Compound; Space group; Functional; Volume per atom [A^3/atom]
Ti3VC2N2; Cmmm; AM05; 9.3